Calculated properties

r2SCAN with HSE06 band edges gives interstitial S in sulvanite-type Cu3TaS4 (space group P-43m) (in the growth that favours it most) a formation energy with the Fermi level at midgap of 1.33 eV.
r2SCAN+rVV10 with HSE06 band edges gives a vanadium-site vacancy (v_{V}) in V2O5 (space group C2/m) (in equilibrium with the host's decomposition products) (remark: further charges may be stable) a formation energy with the Fermi level at midgap of 5.05 eV.
r2SCAN predicts that an Ag2ZrF6(001) slab (space group P4_2/mnm) (Ag termination above 2 F, from the bulk band edges) has an electron affinity (EA) of 2.98 eV.
r2SCAN predicts that a Ca2AlSbO6(10-1) slab (space group P2_1/c) (2 O termination above O, from the bulk band edges) has an electron affinity (EA) of 2.73 eV.
r2SCAN with HSE06 band edges gives Er incorporated on the Sr sublattice (Er_{Sr}) in SrMgZnF6 (space group P-31c) (remark: 4f levels left out) a trap level E_t − E_v (+1/0) of 6.32 eV and a trap depth E_c − E_t (+1/0) of 1.54 eV.
DD-RSH-CAM gives an O-site vacancy (V_{O}) in MgGeO3 ilmenite a trap level E_t − E_v (+2/+1) of 4.59 eV, a trap depth E_c − E_t (+2/+1) of 3.09 eV, a trap level E_t − E_v (+1/0) of 4.68 eV, a trap depth E_c − E_t (+1/0) of 3.00 eV, a trap level E_t − E_v (0/-1) of 7.04 eV and a trap depth E_c − E_t (0/-1) of 0.64 eV.
r2SCAN with HSE06 band edges gives Se incorporated on the P sublattice (Se_{P}) in Ag2P3 (space group C2/m) (Wyckoff 8j, x = 0.17, y = 0.38, z = 0.68) a number of unpaired electrons in the +1 charge state of 0.00, a number of unpaired electrons in the 0 charge state of 1 and a number of unpaired electrons in the -1 charge state of 0.00.
r2SCAN gives the (103) surface of ThAu2Ge2 (space group I4/mmm) (ending in Au over Ge) a vacuum work function of 3.99 eV.
r2SCAN+rVV10 with HSE06 band edges gives Cd on Er's site in CsErCdTe3 (space group Cmcm) (remark: further charges may be stable; 4f levels left out) a trap level E_t − E_v (0/-1) of 0.40 eV and a trap depth E_c − E_t (0/-1) of 1.80 eV.
HSE06 predicts that a Se-site vacancy (V_{Se}) in Cu2CdSiSeS3 (space group Cm) has a trap level E_t − E_v (+2/0) of 0.33 eV, a trap depth E_c − E_t (+2/0) of 1.76 eV, a trap level E_t − E_v (0/-1) of 1.92 eV and a trap depth E_c − E_t (0/-1) of 0.17 eV.
HSE06 predicts that the (11-1) surface of Ag2HgSnTe3S (space group Cm) (ending in Ag over Te, from the bulk band edges) has a valence band maximum below the vacuum level of 5.56 eV.
HSE06 predicts that the (101) surface of C14H8N2O6U (space group P-1) (ending in half a plane of O2H2 over 2 H, from the bulk band edges) has an electron affinity (EA) of 3.67 eV.
r2SCAN with HSE06 band edges predicts that Mg on Ga's site in Ag2Ga2TeS3 (space group C2) (in the growth that favours it most) has a formation energy at the VBM for charge state 0 of 1.63 eV and a formation energy at the VBM for charge state -1 of 1.72 eV.
r2SCAN+rVV10 with HSE06 band edges predicts that Mg vacancy in BaCaMgAsP (space group Cmc21) (in the growth that favours it most) (remark: further charges may be stable) has a formation energy with the Fermi level at midgap of 1.36 eV.
r2SCAN gives a V10Mn(20-1) slab (space group C2/m) (V termination above V, V, V, V and Mn) a γ_surf of 2.55 J/m2.
HSE06 gives Na incorporated on the Ca sublattice (Na_{Ca}) in cubic perovskite CsCaF3 (space group Pm-3m) (remark: further charges may be stable) a trap level E_t − E_v (0/-1) of 1.20 eV and a trap depth E_c − E_t (0/-1) of 8.04 eV.
r2SCAN+rVV10 predicts that VWTe4 (space group Cm) has a layer exfoliation energy of 26.2 meV/Å², an exfoliation energy per atom of 97 meV atom⁻¹, a single-layer electronic density of states at the Fermi energy of 0.35 per eV per atom, a vacuum level difference between the two sides of the monolayer of 0.08 eV and a single-layer thickness (outermost atoms, center to center) of 4.12 Å.
r2SCAN predicts that the (110) surface of Co8RhS8 (space group Fm-3m) (ending in half a plane of Co4S4 over Co4RhS4) has a Co magnetic moment (topmost sites, within atomic spheres) of 1.56 Bohr magnetons.
HSE06 gives a La3AlCrS7(001) slab (space group P2_1) (S termination above S and La, from the bulk band edges) an electron affinity (EA) of 3.40 eV.
HSE06 gives a Ca3MgTe4(010) slab (space group Cmmm) (Ca2Te2 termination above CaMgTe2, from the bulk band edges) a valence band maximum below the vacuum level of 4.62 eV.
HSE06 predicts that an orthorhombic CsReO4(101) slab (O termination above O, Re, O, ReO2, 2 O and Cs, from the bulk band edges) has an electron affinity (EA) of 3.65 eV.
r2SCAN+rVV10 gives Ca3Cu2Ge2P4 (space group P-3m1) a mean atomic volume of 20.3 Å^3/atom.
r2SCAN predicts that a random alloy of Co2Mn0.75Hf0.25Sn (space group Fm-3m) has a mean atomic volume of 13.7 Å^3/atom.
r2SCAN+U predicts that a CuNiF4(010) slab (space group P2_1/c) (2 F termination above CuNi) has a bulk CBM minus lowest unoccupied surface-state energy of 0.32 eV and a mean in-plane tensile surface stress of 2.1 N/m.